Computed values

rev-vdW-DF2 run on Co(CO)4 adsorbed on Si-terminated CoSi2(111) precovered with 5.4 Co per nm², 1.12 nm² cell (remark: an adsorbed state may be short-lived; it may split as it lands) finished: shortest bond from adsorbate Co to surface Si = 2.43 Å, shortest bond from adsorbate Co to surface Co = 2.56 Å, shortest bond from adsorbate C to surface Co = 1.84 Å, shortest bond from adsorbate O to surface Co = 2.00 Å, longest Co-C bond length within the adsorbate = 1.95 Å, longest C-O bond length within the adsorbate = 1.23 Å